Calculated properties

Within r2SCAN-L, AgAlTe2 in I-42d (+3% biaxial strain in the (100) plane, other dimensions held) is found to have an orientationally averaged effective hole mass (harmonic average) of 0.340 mₑ. Within r2SCAN+D3(BJ), C6H6Se6 in P21/c is found to have an orientationally averaged effective hole mass (harmonic average) of 1.563 mₑ. Within PBEsol, Ir4P4Se3S in R3 is found to have an orientationally averaged effective hole mass (harmonic average) of 0.478 mₑ. Within r2SCAN, Ag6PSbSe6 in No. 146 is found to have an orientationally averaged effective hole mass (harmonic average) of 0.569 mₑ. LaOSi in No. 166 was studied in r2SCAN, where its orientationally averaged effective hole mass (harmonic average) equals 1.303 mₑ and its median optical excitation energy equals 3.466 eV. Within PBEsol, Ge7Si in No. 115 (at 4.5 GPa) (remark: doubtful: the gap is so narrow that the bands may be inverted) is found to have an orientationally averaged effective hole mass (harmonic average) of 0.092 mₑ. Within PBEsol, RbNaZnS2 in C2/c is found to have an orientationally averaged effective hole mass (harmonic average) of 0.881 mₑ. Within r2SCAN, AlAu2Ti2Tl in No. 115 is found to have an orientationally averaged effective hole mass (harmonic average) of 0.928 mₑ, a Hill shear modulus of 47.72 GPa, an E_VRH of 126.5 GPa, a C11 of 195.1 GPa and a C12 of 70.67 GPa. Cl4Cs2Mn in No. 139 was studied in LMBJ (remark: not the ground state), where its orientationally averaged effective hole mass (harmonic average) equals 0.881 mₑ and its maximum spin magnetic moment on a single atom equals 4.515 μ_B. In the lab, Cl4Cs2Mn (I4/mmm) shows an ordered moment of 4.9 μB (α (low-temperature, K2NiF4 type), for Mn, 4.2 K, neutron diffraction). Within r2SCAN, CdIn4P4S in No. 160 is found to have an orientationally averaged effective hole mass (harmonic average) of 0.209 mₑ. MgO3Sn in No. 99 was studied in r2SCAN (remark: doubtful), where its orientationally averaged effective hole mass (harmonic average) equals 2.459 mₑ. Within HISS, KLi4Rb3Te4 in No. 107 (remark: doubtful) is found to have an orientationally averaged effective hole mass (harmonic average) of 0.801 mₑ. C14H4Se12 in No. 4 (on the lattice of C14H4S12) was studied in rev-vdW-DF2, where its orientationally averaged effective hole mass (harmonic average) equals 0.972 mₑ. In2O6SnSr in No. 148 was studied in HSE06 (remark: doubtful), where its orientationally averaged effective hole mass (harmonic average) equals 1.747 mₑ. Within WC, CdPb2S6Sn3 in No. 12 (remark: doubtful) is found to have an orientationally averaged effective hole mass (harmonic average) of 0.206 mₑ. Within PBEsol, C14H18Br2At2N2 in No. 2 (+0.75% uniaxial strain along [100]) (remark: doubtful: the cell isn't fully relaxed) is found to have an orientationally averaged effective hole mass (harmonic average) of 3.868 mₑ, an energy difference ΔE with respect to the unstrained lattice of 0.015 meV/atom and an axial stress under uniaxial loading (tensile positive) of 0.110 GPa. MoSe6W2 in No. 187 (at 0.5 GPa) was studied in mTASK, where its orientationally averaged effective hole mass (harmonic average) equals 0.854 mₑ. Within LDA, C10H4Br4N2 in No. 9 (at 6 GPa) (remark: doubtful) is found to have an orientationally averaged effective hole mass (harmonic average) of 4.205 mₑ. BaO6Sr2Zn3 in No. 5 was studied in PBEsol, where its orientationally averaged effective hole mass (harmonic average) equals 1.877 mₑ. H4Si in No. 217 (at 1 GPa) was studied in r2SCAN, where its orientationally averaged effective hole mass (harmonic average) equals 1.113 mₑ. HgS2TeZn2 in No. 119 (at 3 GPa) was studied in r2SCAN, where its orientationally averaged effective hole mass (harmonic average) equals 0.227 mₑ. Within vdW-DF-C09, AuGaGeSe4 in No. 82 is found to have an orientationally averaged effective hole mass (harmonic average) of 0.145 mₑ, a Hill shear modulus of 19.60 GPa, an E_VRH of 50.99 GPa, a C11 of 58.56 GPa and a C12 of 33.38 GPa. Within GLLB-SC, Pb3STe2 in No. 71 (remark: doubtful) is found to have an orientationally averaged effective hole mass (harmonic average) of 0.154 mₑ. Cl6KV in No. 216 (+2% uniaxial strain along [111]) was studied in r2SCAN (remark: doubtful), where its orientationally averaged effective hole mass (harmonic average) equals 1.648 mₑ. WMo3Se8 in P-6m2 (-1% biaxial strain in the (0001) plane) was studied in r2SCAN, where its orientationally averaged effective hole mass (harmonic average) equals 1.082 mₑ. As3Ga7Sb4 in No. 146 was studied in r2SCAN, where its orientationally averaged effective hole mass (harmonic average) equals 0.074 mₑ. Within PBEsol, Cd5HgS5Se in No. 8 is found to have an orientationally averaged effective hole mass (harmonic average) of 0.243 mₑ. Sc2H2ClBr3 in P3m1 was studied in BEEF-vdW, where its orientationally averaged effective hole mass (harmonic average) equals 1.639 mₑ. Within HSE06+D3(BJ), C18H8N4O2 in C2/m (-1% uniaxial strain along [100]) (remark: doubtful) is found to have an orientationally averaged effective hole mass (harmonic average) of 2.087 mₑ. Within PBEsol, AlAs3Ga4Sb2 in No. 44 (at 2 GPa) is found to have an orientationally averaged effective hole mass (harmonic average) of 0.078 mₑ. BeSe2Te3Zn4 in No. 160 was studied in rMS-RPBEl, where its orientationally averaged effective hole mass (harmonic average) equals 0.288 mₑ. Within r2SCAN, Br4CsLi2Rb in No. 44 (+3.6% shear strain between [100] and [010]) (remark: doubtful) is found to have an orientationally averaged effective hole mass (harmonic average) of 1.321 mₑ.